First-principles data

Within r²SCAN, Ru_i in wurtzite GaN (net spin moment: 0 μB for charge +2, 1 μB for charge +1) (remark: one charge is never the lowest (negative U); this method missed its lab check) is found to have a (2+/+) CTL above the VBM of 2.04 eV and a (2+/+) CTL below the CBM of 0.33 eV.
Within HISS, interstitial Ag in beta-Si3N4 (P63/m) (net spin 1 μB at charge 0 and 0 μB at charge -1) (remark: this method missed its lab check) is found to have a (0/−) CTL above the VBM of 5.44 eV and a (0/−) CTL below the CBM of 1.18 eV.